## CaCdO2 (calcium cadmium oxide) in R-3m
r²SCAN results
remark: without LO-TO splitting
highest phonon wavenumber at q = 0 (without LO–TO splitting): 468 cm^-1

## KLiCdO2 (potassium lithium cadmium oxide) in P3m1
r²SCAN results
enthalpy of formation: -1.47 eV/atom

## Co-Rh compound CoRh in Amm2, on the lattice of FeCo
PBEsol+DMFT results
maximum short-time (τ = 0) d-shell moment: 1.502 μB

## SrHOCl in P63mc
GGA-PBEsol results
remark: without LO-TO splitting
highest phonon wavenumber at q = 0 (without LO–TO splitting): 3632 cm^-1

## ordered Ba0.25Ca0.75HN in I4mm
GGA-PBEsol results
electron band mass: 0.32 m_0

## Zn-Au-Cu compound Zn2AuCu in P4/mmm, on the lattice of Pt2AuCu
GGA-PBEsol results
density of states within about 0.2 eV of the Fermi energy: 0.274 states/eV per atom
average vF: 9.675 10⁵ m/s
Drude ħω_p (rms average over x, y and z): 8.545 eV
intraband plasma frequency ωp (E ∥ ab): 8.565 eV
Drude ħω_p (c-axis component): 8.505 eV
(ρλ)_avg over directions: 8.253 10⁻¹⁶ Ω m²

## Cs3F2Br in P-3m1, -1.5% biaxial strain in the (10-10) plane
r²SCAN results
remark: without LO-TO splitting
highest phonon wavenumber at q = 0 (without LO–TO splitting): 200 cm^-1

## BaMoO4 (barium molybdenum oxide) in I41/amd
HSE results
calculated energy band gap: 5.44 eV
experiment: BaMoO4 (scheelite, I41/a): optical gap 4.3 eV (powder, solid-state synthesis at 900 C, crystallite size 154 nm, UV-Vis absorption)

## kesterite SnZnCu2Se4 in I-4, +0.5% biaxial strain in the (100) plane
r²SCAN results
frequency of the lowest Γ-point optical mode (negative values denote imaginary frequencies): 61.38 cm^-1

## BaGeSi in P-6m2
vdW-DF3-opt2 results
remark: doubtful
average vF: 4.870 10⁵ m/s

## Sc3AgIn2 in P4/mmm
PET-OMat-S (machine-learned potential) results
enthalpy of formation: -0.40 eV/atom

## Ni-In compound NiIn4 in Pm-3m
HSE results
remark: doubtful: it includes the strain energy of another functional's geometry
enthalpy of formation: -0.06 eV/atom

## ordered ZnSe0.6Te0.4 in R3m
PET-OMAD-S (machine-learned potential) results
bulk modulus K: 56 GPa

## La4SeS3Cl4 in Pm
GGA-PBEsol results
directionally averaged hole effective mass (harmonic mean): 0.696 m_0
arithmetic mean of the Voigt and Reuss shear moduli: 32.40 GPa
Young's modulus (Voigt–Reuss–Hill average): 84.42 GPa
maximum zone-centre vibrational frequency of the computational cell: 262.8 cm^-1
ΔE_mix vs. Pnma LaSeCl and Pnma LaSCl: 3.181 meV/atom
isotropic Poisson ratio (VRH): 0.303

## Ba2PbF6 (barium lead fluoride) in Immm, -0.8% biaxial strain in the (010) plane
r2SCAN+SOC results
V/N: 18.8 Å^3/atom

## WTaSe2Te2 in P3m1
LDA results
density of states within about 0.2 eV of the Fermi energy: 0.527 states/eV per atom